Computed values

COOH adsorbed on Ru(0001) with a precoverage of 2.9 CH₂CHCH₂ nm⁻², simulation cell of 1.02 nm² in the surface plane by rev-vdW-DF2 => shortest adsorbate-to-substrate O–Ru bond distance 2.19 angstrom, shortest adsorbate-to-substrate C–Ru bond distance 2.02 angstrom, longest O-C bond length in the adsorbate 1.36 angstrom, O–H bond length in the adsorbate 0.98 angstrom